r2SCAN-D4/SMD//B3LYP-D4 run on Zn(OH)(H₂O)₂-SH + Br₂ reaction in water (Zn–S bond oxidation, cluster model of ZnS), explicit solvation by 3 extra waters, 1 molar etchant, oxidation in more than one elementary step (remark: this method missed its lab check; the vibrations don't confirm a saddle; includes the metal's uptake of water; the metal may hold too few waters) finished: Gibbs free energy of TS3 (Zn-Br bond formation) relative to the separated reactants at 25 °C = -137.6 kJ mol⁻¹
ωB97M-V/SMD//B3LYP-D4 run on Si–N bond cleavage in SiF₃-NHSi(CH₃)₃ (a cluster model of SiCN) by OH⁻ in aqueous solution, 3 additional explicit H₂O, etchant at 1 mol L⁻¹, associative reaction path (remark: this method missed its lab check; in ωB97M-V/SMD it lies below a neighboring minimum, so is no barrier from that side) finished: G_rel of the 3rd TS (H transfer, T = 25 °C, zero at separated reactants) = -22.9 kJ mol⁻¹
LC-ωPBE-D3(BJ)/SMD//B3LYP-D4 run on the aqueous cleavage of the Si-N bond of Si(NHSiH3)(NH2)2-NH2 (a cluster model of silicon nitride) by HF with H3PO4, 3 further explicit waters, etchant at 1 mol/L, its parts already together, associative path (remark: this method missed its lab check; in ωB97M-V/SMD it lies below a neighboring minimum, so is no barrier from that side) finished: G_rel of the 3rd TS (H transfer, T = 25 °C, zero at separated reactants) = -94.3 kJ mol⁻¹
r2SCAN-D4/SMD//B3LYP-D4 run on aqueous cleavage of the Si-Si bond of Si(OH)F-Si on an edge of a ten-atom silicon cage capped with H, as on a (100) face (a cluster model of silicon), by HF₂⁻ with NH₄⁺, 3 extra explicit H2O, [preassociated etchant] = 1 M, associative mechanism (remark: this method missed its lab check; in ωB97M-V/SMD it lies below a neighboring minimum, so is no barrier from that side) finished: G_rel of the 3rd TS (2 H transfers, T = 25 °C, separated reactants as reference) = 19.0 kJ mol⁻¹
PBE0-D3(BJ)/SMD//B3LYP-D4 run on Si–Sb bond cleavage in SiF₃–SbH₂ (cluster model of Sb-doped Si) by aqueous OH⁻, 3 additional explicit H₂O, etchant at 1 mol L⁻¹, associative reaction path (remark: this method missed its lab check; in ωB97M-V/SMD it lies below a neighboring minimum, so is no barrier from that side) finished: G_rel of the 3rd TS (H transfer, T = 25 °C, zero at separated reactants) = -43.5 kJ mol⁻¹
LC-ωPBE-D3(BJ)/SMD//B3LYP-D4 run on the aqueous cleavage of the Si-O bond of Si(OSiH3)(OH)F-OSiH3 (a cluster model of SiO2) by water (helped by H3PO4), 3 further explicit waters, etchant at 1 mol/L, associative path (remark: this method missed its lab check) finished: G_rel of the 3rd TS (H transfer, T = 25 °C, zero at separated reactants) = 49.8 kJ mol⁻¹
LC-ωPBE-D3(BJ)/SMD//B3LYP-D4 run on water attack on cluster-modeled SiGe (Si(OH)F₂-GeH₃) with Si-Ge bond rupture in aqueous solution, associative pathway in pure water, 3 extra explicit H2O (remark: this method missed its lab check; in ωB97M-V/SMD it lies below a neighboring minimum, so is no barrier from that side) finished: G_rel of the 3rd TS (2 H transfers, T = 25 °C, separated reactants as reference) = 64.2 kJ mol⁻¹